DFT results

formula; space group; case; functional; remark; result
RhAuCu2; P4/mmm; (110) surface, 5.8 Å film; TM; -; DOS near EF (about ±0.2 eV) 1.183 states/eV per atom
CaNi₄O₈; R3̄m; Se-for-O substitution (site 1 of 2), 1 in every 16 substituted; HSE06; -; "theoretical widest gap in the density of states around EF 1.303 eV; theoretical energy gap between occupied and unoccupied states 1.303 eV; total spin moment per cell 4 Bohr magnetons; largest single-site spin moment (m_max) 1.701 Bohr magnetons"
La₂SnI₂; P3̄m1; -; PET-OMat-S+D3(BJ) (machine-learned potential); without LO-TO splitting; highest optical phonon frequency at Γ 150 1/cm
InAl8; I4/mmm; neutral In-on-Al antisite (next to 11 Al and 1 In), 27-atom cell; r2SCAN; doubtful; DOS near EF (about ±0.4 eV) 0.413 states/eV per atom
SrCaMg₄O₆; C2/m; -; r2SCAN+rVV10; doubtful: it includes the strain energy of another functional's geometry; ΔHf -3.0 eV/atom
Zr₃FeSi₃; C2/m; Mn-for-Fe substitution, 1 in every 6 substituted; TM; -; DOS near EF (about ±0.4 eV) 0.535 states/eV per atom
La₄Zn₄SiGe₃; C2; -; PBEsol; -; "density 6.654 g/cc; nearest-neighbor distance averaged over all atoms 2.693 Å; cell length a 6.026 Å; b lattice parameter 14.61 Å; unit-cell parameter c 6.026 Å; interaxial angle β in the conventional cell 90.21 °"
Pb₆S₂Se₃Te; P3̄m1; neutral vacancy on the Se sublattice (site 1 of 2), 48-atom host supercell; HSE06; -; "mean radial displacement of the defect's first coordination shell (positive outward) -0.151 Å; largest host-atom relaxation distance 0.325 Å"